DFT results

formula	space group	case	theory	remark	result
beta-Si3N4	P63/m	carbon incorporated on the silicon sublattice (CSi), uncharged defects at 1E20/cm3, mean over crystal directions	HSE06 (partly with r2SCAN force constants) + T-matrix and Boltzmann transport	the same calculation in r2SCAN missed its lab check; this method makes the pure crystal's conductivity far too high	lattice thermal conductivity at 300 K (with only the defect's mass change) 183 W/(m K); lattice thermal conductivity at 300 K (with only the defect's force-constant change) 164 W/(m K)
GaInZnO4	R3m	chromium incorporated on the indium sublattice (CrIn), chemically ordered model, uncharged defects at 1E20/cm³, 3 unpaired e⁻ per defect	HSE06 (partly with r2SCAN force constants) + T-matrix and Boltzmann transport	the same calculation in r2SCAN missed its lab check; leaves out scattering by the defect's spin or reorientation; the real, disordered material conducts heat much less well	lattice thermal conductivity at 300 K (perpendicular to c) 26.4 W/(m K); lattice thermal conductivity at 300 K (along c) 18.9 W/(m K)
diamond-cubic Ge	-	silicon interstitial defect (Si_{i}), electrically neutral, 1x10^20 defects/cc	PBEsol (partly with r2SCAN force constants) + T-matrix and Boltzmann transport	the same calculation in r2SCAN missed its lab check; from a small supercell, whose images affect the defect strongly; the host's gap nearly or wholly closes in this functional	lattice thermal conductivity at 300 K (with only the defect's force-constant change, as if it had no mass) 28.0 W/(m K)
monoclinic HfO2	P21/c	Sc on Hf's site, charge -1, no free-carrier scattering, 1e20 defects/cm³, axes a < b < c	PBEsol (partly with r2SCAN force constants) + T-matrix and Boltzmann transport	the same calculation in r2SCAN missed its lab check on dopants that give free carriers; the defect's scattering is probably a little low; the host's anharmonic force constants fit less well than usual	lattice thermal conductivity at 300 K (along a) 12.2 W/(m K); lattice thermal conductivity at 300 K (along b) 14.0 W/(m K); lattice thermal conductivity at 300 K (perpendicular to a and b) 10.5 W/(m K)